Calculated properties

Formula & Case & Theory & Remark & Result \\
\hline
the aqueous cleavage of the In-O bond of In(OH)2(H2O)-OSn(OH)3 (a cluster model of an oxide of In, Ga, Zn or Sn, such as IGZO or ITO) by OH⁻ & 3 further explicit waters, etchant at 1 mol/L, hydrolysis & ωB97M-V/SMD//B3LYP-D4 & this method missed its lab check; the metal has fewer neighbors than in many solids, so may react far more easily than its film; the metal may hold too few waters; ωB97M-V's barriers on metals are below measured ones; forms with a further bridge, which can be much lower, were left out & largest free energy barrier at 25 °C measured from the reactants or any preceding minimum 40.9 kJ mol⁻¹; log10 of the Eyring rate constant per bond (s⁻¹) at 25 °C and 1 M etchant 5.6 \\
amorphous In-Ga-Zn oxide (In:Ga:Zn = 2:1:2) & 91 O atoms, defect-free, quenched sample 1 & DFT-r2SCAN & not checked against measurements; a learned potential made the glass & one-sigma scatter of initial-state 1s BE shifts among O atoms 0.31 eV; lowest initial-state O 1s core-level shift (CLS) with respect to the mean binding energy -0.81 eV; maximum ΔEB(O 1s) (initial-state, relative to the atoms' mean) 1.14 eV \\